Co at the Σ9 (114)[1-10] symmetric tilt grain boundary in fcc Rh, sitting substitutionally on Rh positions, solute excess counted as 3.26 solute atoms per nm² by DFT-PBEsol -> Co solute magnetic moment 1.69 μB